First-principles data

According to r2SCAN, a mercury substitutional on silver in AgGa₃As₂Se₂ (P4̄m2, no. 115) (1 in 4) has a ΔE_sub of 0.93 eV.

According to r2SCAN, a gold substitutional on palladium in Rh₇Pd (Fm3̄m, no. 225) (1 in 4) has a ΔE_sub of 0.52 eV.

At the r2SCAN level, a carbon substitutional on nitrogen (next to 1 Nb, 1 Ta and 4 Ti) in Ti₂TaNbN₄ (I4/mmm, no. 139) (1 in 20) shows a ΔE_sub of 1.04 eV.

At the HSE06 level, Pd substituting for Ni (site 1 of 3) in Ni3Bi2Se2 (C2/m) (1 in 12) shows a ΔE_sub of -0.31 eV.

According to r2SCAN, a sulfur substitutional on carbon (next to 6 Ti) in Ti₃NbC₂N₂ (R3m, no. 160) (1 in 8) has a ΔE_sub of 0.17 eV.

According to r2SCAN, a hafnium substitutional on titanium in Ti₂TaCo₃ (P4/mmm, no. 123) (1 in 8) (remark: doubtful: it relaxed to a cell whose proportions differ from the given one's by over 8%) has a ΔE_sub of -3.28 eV.

At the SevenNet-0 (machine-learned potential) level, a germanium substitutional on tin in Ag₇Sn (Fm3̄m, no. 225) (1 in 4) shows a ΔE_sub of 0.32 eV.

At the r2SCAN level, Co substituting for Ge in MnGaGe (P4/nmm) (1 in 8) (remark: doubtful) shows a ΔE_sub of 0.13 eV.

At the PBEsol level, Ca substituting for Sr in SrLu2O4 (Cmcm) (1 in 4) shows a ΔE_sub of -0.15 eV.

At the PBEsol level, Hg substituting for Zn in Cd2ZnS3 (P63mc) (1 in 6) shows a ΔE_sub of 1.04 eV.

At the WC level, a mercury substitutional on lithium in LiVN₂ (I4̄2d, no. 122) (1 in 8) (remark: doubtful: it includes the strain energy of another functional's geometry) shows a ΔE_sub of 3.04 eV.

According to HSE06, a sulfur substitutional on nitrogen (site 2 of 2) in Hf₈CN₄ (R3̄m, no. 166) (1 in 8) has a ΔE_sub of 1.99 eV.